Calculated properties

## Sc$_2$V$_2$O$_7$ (C2/m, no. 12), (010) facet, 4.4 Å thick film
PBEsol results
remark: doubtful: the cells may differ in a second way, such as a distortion that only some of them made, so their differences needn't come from the stated change
calculated bandgap: 0.00 eV

## Pd$_{13}$Sn$_2$ (P$\bar{1}$, no. 2)
PBEsol results
bulk modulus B$_0$: 192 GPa

## RuPtP (F$\bar{4}$3m, no. 216), (110) facet, 3.9 Å thick film
PET-MAD-S 1.6 (machine-learned potential) results
specific surface energy: 1.88 J m⁻²

## Hf$_2$IrCo$_2$, (100) slab, ≈10-Å-thick layer, indices in the ordered crystal's lattice basis
LDA results
DOS within ~0.2 eV of E$_F$: 1.083 states/eV per atom
spin polarization around the Fermi energy: -26.23 %
maximum local spin moment: 1.158 μ_B